Computed values

formula  case  functional  remark  principal ¹⁷⁷Hf hyperfine value (smallest in size) [MHz]  principal ¹⁷⁷Hf hyperfine value (middle in size) [MHz]  principal ¹⁷⁷Hf hyperfine value (largest in size) [MHz]
monoclinic HfO2  substitutional F impurity at the O site, charge 0, spin 1/2, on the O site with 3 Hf at a mean 2.08 Å, about C1 symmetry, nucleus: Hf with 7 O at 2.07 to 2.25 Å, 3.2 Å from the atom with the most spin  HSE  hardly checked against measurements for such a metal; the orbital term is left out, and may be large; the isotropic part lacks core polarization  -7.07  -23.1  -25.1